Simulation summary

We ran HSEsol on Zr substituting for Mg in AlB2-type MgB2 (space group P6/mmm) (6.25% Zr) and found that its density of states within about 0.4 eV of the Fermi energy is 0.172 states/eV per atom.